Relaxed structures from a DFT study of the aqueous cleavage of the Si-Si bond of SiH2-SiH2 in the ring SiH2(SiH2)5 (a cluster model of amorphous silicon) by HF2⁻; 3 further explicit waters

They can include metastable forms and fragments. Learned potentials proposed many of the starting structures.

The reactants' complex (2 F, 19 H, 3 O and 6 Si atoms, charge -1, singlet), relaxed in B3LYP-D4 in a continuum of water:
30
pbc="F F F"
Si -1.533 0.995 3.043
Si 0.215 -0.554 2.803
Si -0.477 -2.283 1.372
Si -1.023 -1.403 -0.734
Si -2.729 0.194 -0.517
Si -2.074 1.907 0.948
F 0.903 0.418 -4.096
F 0.563 2.072 -2.557
O 1.98 1.705 -0.358
O 3.17 -0.753 -0.506
O 2.589 -1.519 -3.151
H -1.156 2.072 4.001
H -2.726 0.292 3.591
H 0.615 -1.101 4.13
H 1.397 0.131 2.213
H 0.589 -3.316 1.246
H -1.68 -2.936 1.959
H -1.453 -2.492 -1.655
H 0.181 -0.758 -1.314
H -3.092 0.756 -1.849
H -3.94 -0.469 0.043
H -3.157 2.922 1.082
H -0.87 2.591 0.401
H 0.73 1.227 -3.344
H 1.415 1.848 -1.16
H 1.371 1.758 0.393
H 2.715 0.122 -0.411
H 2.725 -1.336 0.126
H 2.776 -1.265 -2.22
H 1.976 -0.827 -3.48

The products' complex (2 F, 19 H, 3 O and 6 Si atoms, charge -1, singlet), relaxed in B3LYP-D4 in a continuum of water:
30
pbc="F F F"
Si 0.686 1.155 -0.285
Si -0.047 1.215 1.944
Si -2.25 2.025 1.954
Si -2.345 4.06 0.789
Si -1.615 -1.923 -0.605
Si -0.96 0.11 -1.596
F -3.316 -1.53 -0.565
F 0.211 -2.374 -0.64
O 4.165 -1.797 -0.412
O 2.244 -2.083 -2.362
O 2.052 -2.335 1.398
H 1.993 0.451 -0.387
H 0.904 2.565 -0.721
H -0.005 -0.142 2.551
H 0.805 2.114 2.772
H -3.136 1.039 1.275
H -2.757 2.218 3.341
H -1.458 5.063 1.437
H -1.882 3.864 -0.61
H -1.849 -3.136 -1.432
H -1.545 -2.073 0.871
H -0.393 -0.121 -2.959
H -2.082 1.079 -1.759
H 2.852 -2.151 0.86
H 3.551 -1.931 -1.176
H 4.808 -2.52 -0.476
H 2.313 -2.882 -2.905
H 1.452 -2.226 -1.793
H -3.727 4.61 0.755
H 1.33 -2.345 0.736

An intermediate (2 F, 19 H, 3 O and 6 Si atoms, charge -1, singlet), relaxed in B3LYP-D4 in a continuum of water:
30
pbc="F F F"
Si -0.192 0.554 1.439
Si -2.338 0.141 2.292
Si -3.595 -0.905 0.61
Si -2.374 -2.719 -0.265
Si -0.227 -2.078 -1.326
Si 0.749 -1.48 0.724
F 0.928 2.562 -2.332
F 1.358 -1.594 -2.227
O 1.876 3.682 -0.002
O 2.461 0.755 -2.181
O 3.53 1.486 0.194
H -0.306 1.486 0.284
H 0.668 1.224 2.458
H -2.205 -0.772 3.464
H -2.973 1.397 2.786
H -3.814 0.119 -0.456
H -4.951 -1.241 1.143
H -2.305 -3.7 0.872
H -3.323 -3.376 -1.232
H -0.051 -3.443 -1.9
H -0.923 -1.035 -2.136
H 2.236 -1.349 0.71
H 0.427 -2.493 1.773
H 2.03 -0.144 -2.174
H 1.174 3.743 0.664
H 1.424 3.372 -0.817
H 1.585 1.727 -2.285
H 2.891 0.886 -1.294
H 2.942 2.278 0.272
H 3.296 0.916 0.943

An intermediate (2 F, 19 H, 3 O and 6 Si atoms, charge -1, singlet), relaxed in B3LYP-D4 in a continuum of water:
30
pbc="F F F"
Si 1.593 -2.858 1.765
Si -0.664 -3.221 2.303
Si -1.913 -1.276 1.888
Si -2.119 -0.702 -0.4
Si 1.221 0.035 -0.779
Si 1.916 -2.186 -0.463
F -0.656 3.486 0.801
F 2.625 0.942 -0.768
O -2.063 2.604 -0.923
O -0.284 3.085 -2.922
O 1.524 3.696 -0.915
H 2.15 -1.787 2.641
H 2.406 -4.085 2.012
H -0.711 -3.728 3.71
H -1.151 -4.337 1.44
H -1.25 -0.205 2.699
H -3.25 -1.464 2.539
H -0.695 -1.163 -0.77
H -2.793 -2.002 -0.823
H 0.466 0.639 0.337
H 0.648 0.35 -2.105
H 1.196 -3.087 -1.4
H 3.37 -2.266 -0.795
H 0.862 3.635 -0.194
H -1.291 3.08 0.075
H -2.186 1.614 -0.815
H 0.444 3.297 -2.287
H -0.014 2.251 -3.337
H -1.497 2.717 -1.734
H 2.114 2.935 -0.78
